{"compound": "cubic AlN", "space_group": "Fm-3m", "system": "+1% biaxial strain in the (111) plane", "method": "HSE06@PBE", "calculated band gap [eV]": 5.68, "experimental value": "unstrained AlN (wurtzite, P63mc): band gap 6.2 eV (300 K, direct)"}